DFT results

HSE predicts that the Pb 4f7/2 core level of Pb2ZrTiO6 (space group R3m) has a binding energy E_B (E_VBM = 0) of 134.89 eV.
r²SCAN predicts that the Te 3d core level of BiGaTeCl4 (space group I-4) (reference: NiTe2, in space group 164) has a binding energy E_B (E_VBM = 0) of 571.75 eV, a core-electron binding energy shift (ΔCEBE) of -0.87 eV, an initial-state shift of -1.88 eV and a screening correction to the initial-state core-level shift of 1.01 eV.
r²SCAN gives Sn 3d core-level photoemission in rhombohedral ZrSnO3 (space group R-3) (reference: white tin, in space group 141) a binding energy E_B (E_VBM = 0) of 485.81 eV, a core-electron binding energy shift (ΔCEBE) of 0.91 eV, an initial-state shift of -0.84 eV and a screening correction to the initial-state core-level shift of 1.75 eV.
HSE gives the Ge 3d5/2 core level of HfGeO4 (space group I41/a) a binding energy E_B (E_VBM = 0) of 28.37 eV.